La7GaCl12 [R-3] was studied in r²SCAN+rVV10, where its field gradient Vzz (Ga) equals 3.96 ×10²¹ V/m², its field gradient's asymmetry (Ga) equals 0.00, its quadrupole coupling size (Ga) equals 16.4 MHz and its highest NQR line (Ga) equals 8.18 MHz.
monoclinic CuIn5Se8 [C2] was studied in r²SCAN+rVV10, where its field gradient Vzz (Cu) equals -0.55 ×10²¹ V/m², its field gradient's asymmetry (Cu) equals 0.82, its quadrupole coupling size (Cu) equals 2.90 MHz and its highest NQR line (Cu) equals 1.61 MHz.
NbFe4Ga [F-43m] was studied in r²SCAN, where its field gradient Vzz (Nb) equals 0.00 ×10²¹ V/m², its field gradient Vzz (Fe) equals -9.36 ×10²¹ V/m², its field gradient's asymmetry (Fe) equals 0.00 and its field gradient Vzz (Ga) equals 0.00 ×10²¹ V/m².
monoclinic MgZn3Al [P2_1/m] was studied in r²SCAN, where its field gradient Vzz (Mg) equals 1.23 ×10²¹ V/m², its field gradient's asymmetry (Mg) equals 0.11, its quadrupole coupling size (Mg) equals 5.91 MHz, its highest NQR line (Mg) equals 1.77 MHz, its field gradient Vzz (Al) equals -0.90 ×10²¹ V/m² and its field gradient's asymmetry (Al) equals 0.41.